VW4Si10 [I4/mmm]
functional: DFT (r2SCAN)
ε_1 at 633 nm: 23
imaginary part of the dielectric function at 633 nm: 8.9

CuAl2-type dichromium boride
functional: DFT (r2SCAN)
ε_1 at 633 nm: -3.4
imaginary part of the dielectric function at 633 nm: 34

LaIr₂Sn₂ [P4/nmm]
functional: DFT (r2SCAN)
ε_1 at 633 nm: 1.7
imaginary part of the dielectric function at 633 nm: 16

ScPd5Ga [P4/mmm]
functional: DFT (r2SCAN)
ε_1 at 633 nm: 13
imaginary part of the dielectric function at 633 nm: 27

LaIrP [I41md]
functional: DFT (r2SCAN)
ε_1 at 633 nm: 7.9
imaginary part of the dielectric function at 633 nm: 16

ScAlSi₂ [I4̄m2]
functional: DFT (r2SCAN)
ε_1 at 633 nm: 2.3
imaginary part of the dielectric function at 633 nm: 40

SrAu₄Sn [F4̄3m]
functional: DFT (r2SCAN)
ε_1 at 633 nm: 8.0
imaginary part of the dielectric function at 633 nm: 27

LaYRh₆B₄ [Pmmm]
functional: DFT (r2SCAN)
ε_1 at 633 nm: -2.2
imaginary part of the dielectric function at 633 nm: 17